Computed values

When MoO2Cl adsorbed on Si-terminated Mo3Si(110) precovered with 17.7 Si per nm² (1.35 nm² cell) is calculated with rev-vdW-DF2 (remark: the search may have missed a lower arrangement of the layer), the minimum adsorbate–surface Mo–Si distance is 2.51 Å, the minimum adsorbate–surface O–Si distance is 1.62 Å, the Mo–Cl bond distance in the adsorbate is 2.30 Å and the d_max(Mo-O) within the adsorbate is 2.42 Å.
When Mo(PF3) adsorbate on Mo5Si3(110), Si-terminated is calculated with rev-vdW-DF2 (remark: a ligand is bound by another atom than usual), the minimum adsorbate–surface Mo–Si distance is 2.37 Å, the shortest bond between an Mo atom of the adsorbate and an Mo atom of the surface is 2.88 Å, the minimum adsorbate–surface P–Mo distance is 2.31 Å, the d_max(F-P) within the adsorbate is 1.73 Å and the Mo–F bond distance in the adsorbate is 2.25 Å.